Simulation summary

rev-vdW-DF2 predicts that 1,2,4-triazole adsorbed on Ru(0001), with a full layer of H in fcc hollows (coverage 0.99 per nm², intact) has a shortest bond from adsorbate N to surface Ru of 2.38 Å.